surface reaction CH₃C(C)C(CH)CH₃_ads → CH₃C(C)CCH₃_ads + CH_ads over Ru(0001) | harmonic transition-state theory on r2SCAN+rVV10//rev-vdW-DF2 (remark: the same calculation in rev-vdW-DF2 missed its lab check on barriers) | log10 of the forward rate constant in s⁻¹ (200 °C) 4.5 | log10 of the forward rate constant in s⁻¹ (300 °C) 6.0 | log10 of the forward rate constant in s⁻¹ (400 °C) 7.1 | log10 of the backward rate constant in s⁻¹ (300 °C, per site at unit coverages) 4.5
reaction cyclo[C(CH2CH3)CH2CHCHCHCH]* → PhEt* + H* on Mo(321), PhEt: ethylbenzene | harmonic transition-state theory on r2SCAN+rVV10//rev-vdW-DF2 (remark: the same calculation in rev-vdW-DF2 missed its lab check on barriers) | log10 of the forward rate constant in s⁻¹ (200 °C) 10.9 | log10 of the forward rate constant in s⁻¹ (300 °C) 11.4 | log10 of the forward rate constant in s⁻¹ (400 °C) 11.8 | log10 of the backward rate constant in s⁻¹ (300 °C, per site at unit coverages) 2.8